First-principles data

According to DFT-r2SCAN, Ba2Nb3SbO12 (space group P1, #1) has an E_f of -2.8 eV atom⁻¹.